Simulation summary

compound & system & functional & remark & reaction energy ΔE for taking up the ligand [eV] \\
\hline
unmodified α-Al2O3(0001) surface & reaction Al* + Hdmae(g) → Al(dmae)* + H* (on O) (dmae = 2-dimethylaminoethoxide) at a top Al atom (originally bonded to 3 O), 1.37 nm² cell & rev-vdW-DF2//r2SCAN+rVV10 & not checked against measurements & -3.24 \\
In2O3(111) (bixbyite, Ia-3, fluorinated surface, 3.4 F/nm²) & reaction InBr* + F* + SiBr4(g) → InBr2* + SiFBr3(g) at a top In atom (originally bonded to 3 O and 3 F), 1.78 nm² cell & HSE06-D3(BJ)//r2SCAN+rVV10 & not checked against measurements; a state may be metastable & -1.12 \\
amorphous AlF3 & reaction AlI* + F* + SiI4(g) → AlI2* + SiFI3(g) at a top Al atom (originally bonded to 5 F), 1.39 nm² cell & r2SCAN+rVV10 & not checked against measurements; one site of one small amorphous model & 0.13 \\
Cl-covered monoclinic HfO2(-111), 9.2 Cl atoms/nm² & reaction Hf* + NMe3(g) → Hf(NMe3)* at a top Hf atom (originally bonded to 4 O and 3 Cl), 1.31 nm² cell & RPBE//r2SCAN+rVV10 & not checked against measurements; includes the strain of a crowded layer; may include a rearrangement of the surface & -2.63 \\
beta-ZrF4 (-111) & reaction ZrBr* + F* + HBr(g) → ZrBr2* + HF(g) at a top Zr atom (originally bonded to 6 F), 1.80 nm² cell & RPBE//r2SCAN+rVV10 & not checked against measurements; a state may be metastable & 0.86 \\
amorphous HfF4 & reaction Hf(acac)* + F* + Sn(acac)2(g) → Hf(acac)2* + SnF(acac)(g) at a top Hf atom (originally bonded to 6 F), 1.39 nm² cell & r2SCAN+rVV10 & not checked against measurements; a state may be metastable; one site of one small amorphous model & -0.52 \\
fluorinated wurtzite ZnO(10-10) with 11.9 F/nm² & reaction Zn(acac)* + F* + Hacac(g) → Zn(acac)2* + HF(g) at a top Zn atom (originally bonded to 4 F and 1 O), 1.34 nm² cell & r2SCAN+rVV10 & not checked against measurements; crowded by its periodic images; the surface is metastable, as it has a lower form & -0.60 \\
bare (010) surface of β-Ga2O3 & reaction Ga(tfac)* + Htfac(g) → Ga(tfac)2* + H* (on O) (tfac = trifluoroacetylacetonate) at a top Ga atom (originally bonded to 3 O), 1.37 nm² cell & rev-vdW-DF2//r2SCAN+rVV10 & not checked against measurements; crowded by its periodic images; the surface is metastable, as it has a lower form & -2.44 \\